the gas-phase dissociation GeHBr⁺ → GeH⁺ + Br by ωB97M-V//ωB97X-D3(BJ) (remark: not checked against measurements) → dissociation energy D_0 1.86 eV
gas-phase dissociation Ga(EtCp)Me⁺ → Ga(EtCp) + CH3⁺ by ωB97M-V//ωB97X-D3(BJ) (remark: not checked against measurements) → dissociation energy D_0 4.85 eV